Calculated properties

1. monoclinic Cs₂HgPo₂ (C2/m, no. 12): GGA-PBEsol shortest Po nearest-neighbour distance 2.714 Å, longest center-to-vertex distance in the Po coordination polyhedron 2.714 Å